Formula; Symmetry; Case; Functional; Remark; Result
α-alumina; R-3c, rhombohedral; carbon substitutional on aluminum adjacent to a zinc substitutional on aluminum, charge +2, spin 1, about C1 symmetry, nucleus: O with 4 Al at 1.86 to 2.03 Å, 2.54 Å from the atom with the most spin; r2SCAN on HSE06 geometries; -; "quadrupole coupling eQVzz/h of ¹⁷O 1.05 MHz; net spin on the atom (in its Voronoi cell) 0.085 electrons"
monoclinic hafnium oxide; P21/c, monoclinic; sulfur substitutional on oxygen adjacent to interstitial fluorine, charge 0, spin 1/2, on the O site with 3 Hf at a mean 2.08 Å, about C1 symmetry, nucleus: O with 4 Hf at 2.16 to 2.31 Å, 2.94 Å from the atom with the most spin; hybrid DFT (HSE06); "this charge is never the stable one; the sign means little, as η is near 1"; "quadrupole coupling eQVzz/h of ¹⁷O 0.70 MHz; field-gradient asymmetry η 0.93"